CrIr3 (Pm-3m) by r2SCAN => real permittivity ε′ at 633 nm 11, imaginary permittivity ε″ at 633 nm 35
Ca-Zr-Rh compound CaZr2Rh3 (No. 123) by r2SCAN => real permittivity ε′ at 633 nm -0.45, imaginary permittivity ε″ at 633 nm 11
Ca-In-Sn compound Ca2In7Sn2 (No. 12) by r2SCAN => real permittivity ε′ at 633 nm -24, imaginary permittivity ε″ at 633 nm 21
AlCrO4 (Cmmm) by r2SCAN+U => real permittivity ε′ at 633 nm 0.11, imaginary permittivity ε″ at 633 nm 5.5
La-Zn-Bi compound LaZnBi2 (No. 129) by r2SCAN+rVV10 => real permittivity ε′ at 633 nm 4.1, imaginary permittivity ε″ at 633 nm 28
BaZnP (C2/m) by r2SCAN+rVV10 => real permittivity ε′ at 633 nm 11, imaginary permittivity ε″ at 633 nm 6.2
yttrium palladium phosphide (Y4Pd12P) (No. 229) by r2SCAN => real permittivity ε′ at 633 nm 9.2, imaginary permittivity ε″ at 633 nm 21
ScPd4Zn3 (R-3m) by r2SCAN => real permittivity ε′ at 633 nm -2.6, imaginary permittivity ε″ at 633 nm 15
Ca2Pd3Al9 (Cmcm) by r2SCAN => real permittivity ε′ at 633 nm 8.3, imaginary permittivity ε″ at 633 nm 33
AmCuOS (No. 129) by r2SCAN => real permittivity ε′ at 633 nm 7.0, imaginary permittivity ε″ at 633 nm 1.2
Fe-Rh-Ir compound FeRhIr (No. 156) by r2SCAN => real permittivity ε′ at 633 nm -17, imaginary permittivity ε″ at 633 nm 31
Rh2GeSi (P21/m) by r2SCAN => real permittivity ε′ at 633 nm 18, imaginary permittivity ε″ at 633 nm 15